Simulation summary

formula & system & functional & remark & result \\
\hline
Br-doped InGaZnO4 (R3m, 6.25% of O sites substituted, 3.1×10²¹ cm⁻³) & Ga and Zn on distinct layers, neutral supercell dopants, site coordinated by 1 Ga + 3 Zn, host r2SCAN lattice constants, 3m site symmetry, SOC neglected & HSE06 on r²SCAN geometries & not checked against measurements; the structure may be peculiar to so small a cell & dopant-induced VB edge shift (host-core reference) -0.276 eV; Bloch character retained by the valence band edge 53 %; Br character of the VBM 21 %; doping-induced conduction band edge shift (aligned at the host cores) -0.403 eV; conduction-band-edge spectral weight after doping 89 %; bromine character of the conduction band edge 1.6 % \\
2H-MoTe2 (P63/mmc) with I on 2.08% of the Te sites (5.4×10²⁰ cm⁻³) & bulk layered crystal, periodic array of neutral dopants, at the undoped r2SCAN+rVV10 lattice, no spin-orbit coupling & r²SCAN on r²SCAN+rVV10 geometries & not checked against measurements & dopant-induced VB edge shift (host-core reference) -0.020 eV; Bloch character retained by the valence band edge 99 %; I character of the VBM 0.1 %; doping-induced conduction band edge shift (aligned at the host cores) -0.047 eV; conduction-band-edge spectral weight after doping 93 %; iodine character of the conduction band edge 1.7 % \\
InN (P63mc) with Se on 2.78% of the N sites (8.9×10²⁰ cm⁻³) & periodic array of neutral dopants, at the undoped r2SCAN lattice, no spin-orbit coupling & HSE06 on r²SCAN geometries & not checked against measurements & dopant-induced VB edge shift (host-core reference) -0.038 eV; Bloch character retained by the valence band edge 97 %; Se character of the VBM 1.6 %; doping-induced conduction band edge shift (aligned at the host cores) -0.081 eV; conduction-band-edge spectral weight after doping 98 %; selenium character of the conduction band edge 0.9 % \\
sodium-doped ZnTe (F-43m) with a dopant concentration of 2.8×10²⁰ atoms/cm³ (1.56% of the zinc replaced) & periodically repeated neutral impurity, at the pure host's r2SCAN+rVV10 lattice constants, SOC not included & TASK on r²SCAN geometries & not checked against measurements & dopant-induced VB edge shift (host-core reference) 0.047 eV; Bloch character retained by the valence band edge 93 %; Na character of the VBM 0.1 %; doping-induced conduction band edge shift (aligned at the host cores) 0.028 eV; conduction-band-edge spectral weight after doping 95 %; sodium character of the conduction band edge 0.0 % \\
gallium-doped ZnTe (F-43m) with a dopant concentration of 5.6×10²⁰ atoms/cm³ (3.12% of the zinc replaced) & periodically repeated neutral impurity, at the pure host's r2SCAN+rVV10 lattice constants, SOC not included & r²SCAN & not checked against measurements; its carriers are neither clearly free nor bound & dopant-induced VB edge shift (host-core reference) -0.012 eV; Bloch character retained by the valence band edge 100 %; Ga character of the VBM 0.3 %; VBM exchange splitting ΔEex (minority − majority) 0.011 eV \\
AlSb (F-43m) with O on 6.25% of the Sb sites (1.1×10²¹ cm⁻³) & periodic array of neutral dopants, at the undoped r2SCAN+rVV10 lattice, site symmetry 3m, no spin-orbit coupling & LAK on r²SCAN geometries & not checked against measurements & dopant-induced VB edge shift (host-core reference) -0.049 eV; Bloch character retained by the valence band edge 68 %; O character of the VBM 1.0 %; VBM exchange splitting ΔEex (minority − majority) -0.016 eV; doping-induced conduction band edge shift (aligned at the host cores) 0.045 eV; conduction-band-edge spectral weight after doping 75 % \\
boron-doped InP (F-43m) with a dopant concentration of 3.1×10²⁰ atoms/cm³ (1.56% of the indium replaced) & periodically repeated neutral impurity, at the pure host's r2SCAN+rVV10 lattice constants, SOC not included & LAK on r²SCAN geometries & not checked against measurements & dopant-induced VB edge shift (host-core reference) 0.003 eV; Bloch character retained by the valence band edge 97 %; B character of the VBM 0.1 %; doping-induced conduction band edge shift (aligned at the host cores) -0.119 eV; conduction-band-edge spectral weight after doping 86 %; boron character of the conduction band edge 2.3 % \\
wurtzite CdS (P63mc) with I on 2.78% of the S sites (5.5×10²⁰ cm⁻³) & periodic array of neutral dopants, at the undoped r2SCAN+rVV10 lattice, no spin-orbit coupling & HSE06 on r²SCAN geometries & not checked against measurements & dopant-induced VB edge shift (host-core reference) -0.021 eV; Bloch character retained by the valence band edge 96 %; I character of the VBM 0.9 %; doping-induced conduction band edge shift (aligned at the host cores) -0.076 eV; conduction-band-edge spectral weight after doping 99 %; iodine character of the conduction band edge 0.8 % \\
4H-SiC (P63mc) with a substitutional Mg concentration of 1.3×10²¹/cm³ (2.78% of C lattice sites) & periodic array of neutral dopants, site beside 4 Si (quasi-cubic), at the undoped r2SCAN lattice, site symmetry 1, no spin-orbit coupling & TASK on r²SCAN geometries & not checked against measurements; another form is close in energy, and other methods may prefer it & dopant-induced VB edge shift (host-core reference) -0.132 eV; Bloch character retained by the valence band edge 87 %; Mg character of the VBM 0.2 %; doping-induced conduction band edge shift (aligned at the host cores) 0.150 eV; conduction-band-edge spectral weight after doping 69 %; magnesium character of the conduction band edge 1.3 % \\
2H-WSe2 (space group P63/mmc) with Sb replacing 2.08% of the Se atoms (6.7×10²⁰ cm⁻³) & neutral dopants periodically arranged in the layered bulk, cell fixed to the undoped r2SCAN+rVV10 one, spin-orbit interaction omitted & TASK on r²SCAN+rVV10 geometries & not checked against measurements & dopant-induced VB edge shift (host-core reference) 0.067 eV; Bloch character retained by the valence band edge 97 %; Sb character of the VBM 2.7 %; doping-induced conduction band edge shift (aligned at the host cores) 0.016 eV; conduction-band-edge spectral weight after doping 98 %; antimony character of the conduction band edge 0.4 % \\
Ce-doped InGaZnO4 (R3m, 11.1% of Zn sites substituted, 1.4×10²¹ cm⁻³) & periodically doped crystal, Ga and Zn segregated by layer, neutral dopants, cell held at the pristine r2SCAN size and shape, no spin-orbit interaction & LAK on r²SCAN geometries & not checked against measurements & dopant-induced VB edge shift (host-core reference) -0.190 eV; Bloch character retained by the valence band edge 79 %; Ce character of the VBM 0.4 %; VBM exchange splitting ΔEex (minority − majority) 0.001 eV; doping-induced conduction band edge shift (aligned at the host cores) 0.047 eV; conduction-band-edge spectral weight after doping 94 % \\
lead-doped silicon (Fd-3m) with a substitutional dopant concentration of 3.9×10²⁰ cm⁻³ (0.781 at.%) & regularly spaced neutral dopants, constrained to the pristine r2SCAN cell, no SO coupling & HSE06 on r²SCAN geometries & not checked against measurements & dopant-induced VB edge shift (host-core reference) 0.043 eV; Bloch character retained by the valence band edge 95 %; Pb character of the VBM 3.6 %; doping-induced conduction band edge shift (aligned at the host cores) -0.003 eV; conduction-band-edge spectral weight after doping 99 %; lead character of the conduction band edge 1.3 % \\